Simulation summary

formula  case  functional  remark  transition level above valence band of 4H-SiC (0/-1) [eV]
S added to a threefold-coordinated Si atom (bonded to three O) near the interface of SiO₂ with the polar surfaces of 4H-SiC  4.6 Å into the amorphous SiO2 from interface 1, the Si face, (0001), of 4H-SiC against SiO2  r2SCAN  one site in one model; a lower structure may be missing; the same calculation in HSE06 missed its lab check  1.42